Computed values

Formula & Space group & System & Method & Drude plasma frequency [eV] \\
\hline
LaSr2O3 & C2/m, #12 & - & r²SCAN+rVV10, from the optical spectrum & 1.92 \\
Cu3Ge18O32 & Pm & wavelength: 555, thickness: 200 & r²SCAN, from the optical spectrum & 2.00 \\
Ba2K5Te3 & R3m, #160 & - & r²SCAN+rVV10, from the optical spectrum & 2.19 \\
GaIn6 & Pbcm, #57 & - & r²SCAN, from the optical spectrum & 5.69 \\
Sc3Si5 & Fdd2 & - & r²SCAN, from the optical spectrum & 3.22 \\
Al2Cu2LaSr3O10 & P2_1, #4 & wavelength: 555, thickness: 200 & r²SCAN, from the optical spectrum & 1.91 \\
Ba4Bi3SiO12 & R-3 & wavelength: 555, thickness: 200 & r²SCAN, from the optical spectrum & 1.79 \\
Li2PtIn & F-43m & wavelength: 633, thickness: 10 & PBEsol, from the optical spectrum & 7.10 \\
Ga4GeN5 & I-4, #82 & - & r²SCAN+rVV10, from the optical spectrum & 3.89 \\
Zr3Al2SiC5 & P63mc & - & r²SCAN+rVV10, from the optical spectrum & 3.15 \\
GaMgLi2 & R-3m, #166 & - & r²SCAN, from the optical spectrum & 5.64 \\
Y3CaO2N2 & I4/mmm, #139 & - & r²SCAN, from the optical spectrum & 4.27 \\